Computed values

formula & space group & case & functional & result \\
\hline
CuCrC2O6 & R-3 & - & PBE+U & largest local spin magnetic moment μ_spin 3.080 μB \\
t-hafnium oxide & - & -3.6% biaxial strain in the (001) plane & MACE-MPA-0 (machine-learned potential) & strain energy 56.47 meV/atom; direction-averaged in-plane stress σip (positive for tension) -23.45 GPa \\